DFT results

HSE06 predicts that a Zn_{i} center in wurtzite ZnS (space group #186) (remark: further charges may be stable) has a (+1/+2) CTL above the VBM of 1.99 eV, a (+1/+2) CTL below the CBM of 1.44 eV, a (0/+1) CTL above the VBM of 2.48 eV and a (0/+1) CTL below the CBM of 0.95 eV.